{"formula": "(001) zeta-Fe2N-type W2C surface", "case": "10.4 Å thin film", "xc": "r²SCAN", "remark": "doubtful: it includes the strain energy of another functional's geometry", "surface formation energy [J m-2]": 3.54}
{"formula": "(001) monoclinic LuTaO4 surface", "sg": "P2/c, No. 13", "case": "5.2 Å thin film", "xc": "MACE-MPA-0 (machine-learned potential)", "surface formation energy [J m-2]": 1.17}
{"formula": "(11-20) trigonal MgZn2O3 surface", "sg": "P3m1, No. 156", "case": "8.2 Å thin film", "xc": "PBE+D3(BJ)", "remark": "doubtful: it includes the strain energy of another functional's geometry", "surface formation energy [J m-2]": 1.32}
{"formula": "(010) β-TaNO surface", "case": "7.6 Å thin film", "xc": "PET-OMAD-S (machine-learned potential)", "surface formation energy [J m-2]": 3.16}
{"formula": "(110) cubic Li3Au surface", "sg": "Fm-3m, No. 225", "case": "8.8 Å thin film", "xc": "GGA-PBEsol", "surface formation energy [J m-2]": 0.69}
{"formula": "(001) cubic YP surface", "sg": "Fm-3m, No. 225", "case": "16.8 Å thin film", "xc": "rev-vdW-DF2", "remark": "doubtful: it includes the strain energy of another functional's geometry", "surface formation energy [J m-2]": 0.96}
{"formula": "(11-20) trigonal CdHgZnSe3 surface", "sg": "P3m1, No. 156", "case": "6.3 Å thin film", "xc": "GGA-PBE", "remark": "doubtful: it includes the strain energy of another functional's geometry", "surface formation energy [J m-2]": 0.21}
{"formula": "(0001) hcp K surface", "case": "11.7 Å thin film", "xc": "PET-OMAD-S (machine-learned potential)", "surface formation energy [J m-2]": 0.06, "expt.": "K (bcc, Im-3m): mean surface energy = 0.149 J/m²"}
{"formula": "TaW", "sg": "Cmmm", "case": "(010) surface, 9.1 Å film", "xc": "GGA-PBEsol", "surface formation energy [J m-2]": 2.97}
{"formula": "(100) tetragonal PbSrNb2O6 surface", "sg": "I-42m, No. 121", "case": "5.7 Å thin film", "xc": "GGA-PBE", "surface formation energy [J m-2]": 0.81}
{"formula": "(111) cubic Cs2TaCl6 surface", "sg": "Fm-3m, No. 225", "case": "6.1 Å thin film", "xc": "GGA-PBE", "surface formation energy [J m-2]": 0.06}
{"formula": "MgZnSSe", "sg": "P3m1", "case": "(11-20) surface, 12.1 Å film", "xc": "GGA-PBE", "surface formation energy [J m-2]": 0.29}
{"formula": "(001) orthorhombic TiO2 surface", "sg": "Pnma, No. 62", "case": "4.5 Å thin film", "xc": "AM05", "remark": "doubtful: it includes the strain energy of another functional's geometry", "surface formation energy [J m-2]": 0.87, "expt.": "TiO2 (rutile, P42/mnm): mean surface energy = 2.2 J/m² (anhydrous surface)"}
{"formula": "(10-10) rhombohedral RuNi surface", "sg": "R-3m, No. 166", "case": "6.0 Å thin film", "xc": "r²SCAN", "remark": "doubtful: it includes the strain energy of another functional's geometry", "surface formation energy [J m-2]": 2.71}
{"formula": "(110) fcc Ca surface", "case": "5.8 Å thin film", "xc": "GGA-PBE", "remark": "doubtful: it includes the strain energy of another functional's geometry", "surface formation energy [J m-2]": 0.55}
{"formula": "L12 Pt3Mn", "sg": "Pm-3m", "case": "(111) surface, 9.1 Å film", "xc": "DFT-LDA", "remark": "doubtful: it includes the strain energy of another functional's geometry", "surface formation energy [J m-2]": 2.48}
{"formula": "(11-20) rhombohedral Cd3Zn2S3Se2 surface", "sg": "R3m, No. 160", "case": "6.1 Å thin film", "xc": "r2SCAN+D3(BJ)", "remark": "doubtful: it includes the strain energy of another functional's geometry", "surface formation energy [J m-2]": 0.55}
{"formula": "(111) cubic RuAg2 surface", "sg": "Fm-3m, No. 225", "case": "7.2 Å thin film", "xc": "PET-OMat-S (machine-learned potential)", "surface formation energy [J m-2]": 0.77}
{"formula": "Mg3ZnO4", "sg": "P3m1", "case": "(11-20) surface, 6.4 Å film", "xc": "revPBE", "remark": "doubtful: it includes the strain energy of another functional's geometry", "surface formation energy [J m-2]": 1.29}
{"formula": "(001) CrB-type CaSi surface", "sg": "Cmcm, No. 63", "case": "15.6 Å thin film", "xc": "PET-MAD-S 1.6 (machine-learned potential)", "surface formation energy [J m-2]": 0.90}
{"formula": "(100) tetragonal Hg2MgSeTe2 surface", "sg": "I-4m2, No. 119", "case": "6.9 Å thin film", "xc": "PET-OMAD-S (machine-learned potential)", "surface formation energy [J m-2]": 0.24}
{"formula": "(10-10) NiAs-type PdSb surface", "case": "7.0 Å thin film", "xc": "DFT-LDA", "surface formation energy [J m-2]": 0.98}
{"formula": "(110) zincblende InSb surface", "case": "9.2 Å thin film", "xc": "MS2", "remark": "doubtful: it includes the strain energy of another functional's geometry", "surface formation energy [J m-2]": 0.45}
{"formula": "(100) tetragonal YScPb surface", "sg": "I4/mmm, No. 139", "case": "6.7 Å thin film", "xc": "GGA-PBE", "surface formation energy [J m-2]": 1.15}